Computed values

Y3Si6N11 [P4bm] / GFN1-xTB (tight binding) (remark: doubtful) / hole mass (harmonic mean over directions): 4.459 m_e
InNbC2 [P6_3mc], -1.5% (0001) biaxial strain / GLLB-SC / hole mass (harmonic mean over directions): 0.857 m_e